Computed values

## magnesium silver oxide MgAgO₂ (space group Cmmm)
DFT-r2SCAN results
volume: 11.8 Å³ per atom

## cadmium(II) selenide (CdSe) (space group Pmmn), P_Se (site 1 of 2), site fraction 1/12
DFT-HSE06 results
calculated widest gap near the Fermi level: 1.370 eV
calculated gap between filled and empty levels: 0.000 eV
experiment: undoped CdSe (P63mc): band gap 1.7 eV (bulk)

## CuAu-type NbIr, Mn_Nb, site fraction 1/16
DFT-PBEsol results
substitution energy: 0.42 eV

## Cd₂ZnS₂Te(010) surface (space group Imm2), d_slab = 4.2 Å
DFT-r2SCAN results
surface energy: 0.33 J/m²